Simulation summary

crystal & space group & case & theory & remark & result \\
\hline
MnZnS2 & P4/mmm & - & HSE06 & - & maximum atom-resolved spin moment 4.320 μ_B \\
PtNiSi2 & Pmn21 & - & r²SCAN & doubtful: it includes the strain energy of another functional's geometry & enthalpy of formation -0.6 eV per atom \\
massicot (lead(II) oxide) & - & two-dimensional crystal, 1 monolayer & PBE+D3(BJ) & - & conduction band minimum below the vacuum level 2.0 eV \\
BiSbSTe2 & R3m & two-dimensional crystal, number of layers: 2 & HSE06 & - & calculated minimum direct band gap 0.618 eV \\